- MgGa3 (Pm-3m), neutral Mg vacancy, 32-atom cell, Ga-rich: r²SCAN-L (remark: doubtful: it includes the strain energy of another functional's geometry) formation energy 0.09 eV
- NbIrCo4 (F-43m), neutral C interstitial, 24-atom cell, from the pure elements: MACE-MPA-0 (machine-learned potential) formation energy 1.44 eV
- rhombohedral InSbGeTe4 (R3m), neutral Ge monovacancy (V_{Ge}), supercell size: 28 atoms, reference: pure elements: r²SCAN+rVV10 formation energy 0.61 eV
- tetragonal CaLa4Ag5 (P4/mmm), neutral Ca-on-La antisite defect (Ca_{La}) (site 1 of 2), supercell size: 40 atoms, reference: pure elements: r2SCAN formation energy -0.03 eV